## La on Al's site near the interface of amorphous Al2O3 on amorphous InGa3Zn2O8, 0.4 Å into the amorphous InGa3Zn2O8 from interface 1, at a site bonded to 5 O
r²SCAN results
remark: one site in one model; includes a wider rearrangement of the stack; involves a charge at which the stack's own anions bond to each other; not converged with the cell's size
effective correlation energy U (charge +1): -1.47 eV

## interstitial hydrogen close to the interface of o-Hf₀.₅Zr₀.₅O₂(100) with amorphous SiO₂, o-Hf₀.₅Zr₀.₅O₂, d = 2.3 Å from interface 1, coordinated by 1 O for q = +1 and by 1 Si for q = -1
HSE results
remark: one site in one model; the H stays a proton, with its electrons on the stack's own atoms; its depth differs with its charge; this method missed its lab check
effective correlation energy U (charge 0): -3.48 eV

## interstitial H near the interface of HfO2 on Ge(001), 7.0 Å into the Ge from interface 1, the upper (001) face of Ge against HfO2, bonded to 2 Ge at charge +1, bonded to 1 Ge at charge -1
HSE results
remark: one site in one model; this method missed its lab check
effective correlation energy U (charge 0): -0.33 eV

## Al vacancy near the heterointerface of Al₀.₂₅Ga₀.₇₅N grown pseudomorphically on GaN(0001), 1.0 Å inside Al₀.₂₅Ga₀.₇₅N, measured from interface 2 with the N-polar (0001̄) face of GaN, bonded to 4 N
HSE results
remark: one site in one model; the defect moves or rebonds away from this site; this method missed its lab check
effective correlation energy U (charge +3): 0.90 eV

## oxygen vacancy near the a-La₂O₃/a-HfO₂ interface, 0.5 Å deep in the a-La₂O₃ layer measured from interface 1, bonded to 1 Hf and 3 La
r²SCAN results
remark: one site in one model; a lower structure may be missing; the same calculation in HSE06 missed its lab check
effective correlation energy U (charge +1): 0.41 eV

## O interstitial near the amorphous HfO₂/amorphous Al₂O₃ interface, inside the amorphous Al₂O₃ film, 5.5 Å off interface 1, +1 state bonded to 1 aluminum and 1 oxygen, -2 state bonded to 3 aluminum
TASK results
remark: one site in one model; not converged with the cell's size; the same calculation in HSE06 missed its lab check
effective correlation energy U (charge -1): 0.35 eV

## O interstitial near the amorphous ZrO₂/amorphous SiO₂ interface, depth of 0.6 Å in amorphous ZrO₂ from interface 1, 2 O neighbor(s) in charge state +2, 2 Si and 1 Zr neighbor(s) in charge state -2
HSE results
remark: one site in one model; includes a wider rearrangement of the stack; the defect moves or rebonds away from this site; not converged with the cell's size; its depth differs with its charge; this method missed its lab check
effective correlation energy U (charge 0): 0.73 eV

## a Si vacancy near the interface of Si4O5N2 on Si(001), 0.6 Å into the Si from interface 2, at a site bonded to 2 O + 2 Si
HISS results
remark: one site in one model; a nearby site is lower; a lower state of another sort isn't counted; the defect moves or rebonds away from this site; includes a wider rearrangement of the stack; its rebonding leaves an atom further out short of a bond; the same calculation in HSE06 missed its lab check
effective correlation energy U (charge -1): 0.07 eV

## interstitial O in amorphous In-Ga oxide (In:Ga = 1:2), at a site where it rests at charge 0 as a peroxide ion, with O bonded to Ga at 1.93 Å, In at 2.58 Å, and O bonded to In at 2.09 Å, In at 2.22 Å
r²SCAN results
remark: a learned potential made the glass; not checked against measurements, and a related check on crystals missed; a single hole may be bound too weakly; one site in one model
effective correlation energy U: -0.60 eV

## interstitial Si near the interface of SiO2 on Si(001) (model 3), 2.3 Å from interface 1 on the a-SiO₂ side, q = +2: 2 O + 2 Si neighbours, q = -2: 3 Si neighbours
HISS results
remark: one site in one model; includes a wider rearrangement of the stack; the defect moves or rebonds away from this site; not converged with the cell's size; its depth differs with its charge; the same calculation in HSE06 missed its lab check
effective correlation energy U (charge +1): -1.89 eV
effective correlation energy U (charge 0): 4.86 eV
effective correlation energy U (charge -1): -0.61 eV

## interstitial hydrogen near the interface of SiO₂ with Si₀.₇₅Ge₀.₂₅(110) pseudomorphically strained to Si, 0.2 Å into the Si₀.₇₅Ge₀.₂₅ from interface 1, 1 Si neighbours at charge +1, 1 Si at charge -1
TASK results
remark: one site in one model; its rebonding leaves an atom further out short of a bond; its depth differs with its charge; the same calculation in HSE06 missed its lab check
effective correlation energy U (charge 0): -0.69 eV

## Al_In defect near the interface between amorphous Al₂O₃ and the amorphous In₃GaZn₂O₈ beneath it, 5-coordinated site (all O) in amorphous In₃GaZn₂O₈, 2.3 Å away from interface 1
HSE results
remark: one site in one model; involves a charge at which the stack's own anions bond to each other; this method missed its lab check
effective correlation energy U (charge +1): -0.27 eV

## interstitial C near the interface of SiO2 on the polar faces of 4H-SiC (model 3), 3.6 Å into the 4H-SiC from interface 2, the C face, (000-1), of 4H-SiC against SiO2, bonded to 1 C + 3 Si at charge +2, bonded to 1 C + 3 Si at charge -2
HSE results
remark: one site in one model; includes a wider rearrangement of the stack; its depth differs with its charge; this method missed its lab check
effective correlation energy U (charge 0): 0.13 eV

## Ga-site vacancy close to the interface of SiO₂ on the polar Al₀.₂₅Ga₀.₇₅N faces, 0.8 Å into the Al0.25Ga0.75N from interface 1, the metal face, (0001), of Al0.25Ga0.75N against SiO2, at a site bonded to 3 N + 1 O
r²SCAN results
remark: one site in one model; includes a wider rearrangement of the stack; the same calculation in HSE06 missed its lab check
effective correlation energy U (charge +1): 0.27 eV

## molecular O₂ interstitial defect in amorphous InGaO (In/Ga = 1/5), adjacent to a void, where the 0 charge state is a spin-triplet O₂ molecule with one O coordinated to In at 2.55 Å and the other to no cation
HSE06 (relaxed in HSE06) results
remark: a learned potential made the glass; not checked against measurements, and a related check on crystals missed; one site in one model; includes a lasting rearrangement of the glass
effective correlation energy U: 0.41 eV

## N vacancy near the interface of SiO2 on Si3N4 (model 2), 3-coordinated site (all Si) in amorphous SiO₂, 0.4 Å away from interface 2
HISS results
remark: one site in one model; includes a wider rearrangement of the stack; the defect moves or rebonds away from this site; the same calculation in HSE06 missed its lab check
effective correlation energy U (charge 0): -0.80 eV

## near-interfacial C_i defect in the Al₂O₃-on-4H-SiC(0001) structure, 0.6 Å from interface 2 on the amorphous Al₂O₃ side, C face (0001̄) of 4H-SiC, q = +2: 1 C + 1 O bonds, q = -4: 1 Al + 1 C + 1 O bonds
HSE results
remark: one site in one model; includes a wider rearrangement of the stack; not converged with the cell's size; this method missed its lab check
effective correlation energy U (charge -1): -1.76 eV
effective correlation energy U (charge -2): 0.90 eV
effective correlation energy U (charge -3): -0.65 eV

## Ga vacancy (V_Ga) near the Al₂O₃/Ga-terminated GaAs(001) interface, 9.0 Å into the GaAs from interface 2, the lower cation-terminated (001) face of GaAs against Al2O3, at a site bonded to 4 As
HSE results
remark: one site in one model; the defect moves or rebonds away from this site; not converged with the cell's size; this method missed its lab check
effective correlation energy U (charge 0): -0.80 eV
effective correlation energy U (charge -1): 0.28 eV

## Ge vacancy near the interface of HfO₂/SiO₂ on Si₀.₇₅Ge₀.₂₅(001) strained in-plane to Si, Si₀.₇₅Ge₀.₂₅ side of interface 4, 1.7 Å in, lower Si₀.₇₅Ge₀.₂₅ (001) face against SiO₂, 4 Si first neighbours
TASK results
remark: one site in one model; the defect moves or rebonds away from this site; includes a wider rearrangement of the stack; the same calculation in HSE06 missed its lab check
effective correlation energy U (charge 0): 2.65 eV
effective correlation energy U (charge -1): -0.32 eV

## near-interface H interstitial in HfSiO₄/Si(001), 0.1 Å into the amorphous HfSiO4 from interface 2, the lower (001) face of Si against HfSiO4, bonded to 2 Si at charge +1, bonded to 1 Si at charge -1
HISS results
remark: one site in one model; the same calculation in HSE06 missed its lab check
effective correlation energy U (charge 0): 0.13 eV

## O interstitial near the amorphous SiO₂/amorphous InGaZnO₄ interface, 1.2 Å into the amorphous InGaZnO4 from interface 1, bonded to 1 In + 1 O at charge +2, bonded to 2 Ga + 1 In at charge -2
HISS results
remark: one site in one model; the defect moves or rebonds away from this site; the same calculation in HSE06 missed its lab check
effective correlation energy U (charge 0): 1.32 eV

## an N vacancy near the interface of SiO2 on the polar faces of GaN, 0.7 Å into the GaN from interface 2, the N face, (000-1), of GaN against SiO2, at a site bonded to 3 Ga + 1 Si
TASK results
remark: one site in one model; the defect moves or rebonds away from this site; the same calculation in HSE06 missed its lab check
effective correlation energy U (charge +1): 4.05 eV
effective correlation energy U (charge 0): -1.57 eV

## V_Ga near the interface of pseudomorphic Al₀.₅Ga₀.₅N on GaN(0001), 4.1 Å deep on the Al₀.₅Ga₀.₅N side of interface 1 with Ga-polar (0001) GaN, 4 N neighbours
r²SCAN results
remark: one site in one model; the defect moves or rebonds away from this site; a broken-symmetry spin state; the same calculation in HSE06 missed its lab check
effective correlation energy U (charge +2): -1.04 eV
effective correlation energy U (charge +1): 0.62 eV

## single Si vacancy in the near-interface region of Al₂O₃ on (001)-oriented Si, Si region, 8.6 Å from its upper (001) boundary with Al₂O₃ (interface no. 1), 4 Si in the site's first coordination shell
HSE results
remark: one site in one model; a nearby site is lower; a lower state of another sort isn't counted; the defect moves or rebonds away from this site; this method missed its lab check
effective correlation energy U (charge 0): 0.48 eV
effective correlation energy U (charge -1): 0.39 eV